Computed values

Crystal	Case	Method	Remark	Segregation energy at the most stable site, relative to a substitutional site in bulk IrAl (negative = favorable segregation) [eV]
P substituting for Ir at the Σ3 (111)[1-10] symmetric tilt grain boundary in CsCl-type IrAl	one solute atom per 0.62 nm²	DFT-r2SCAN	not checked against measurements	-2.02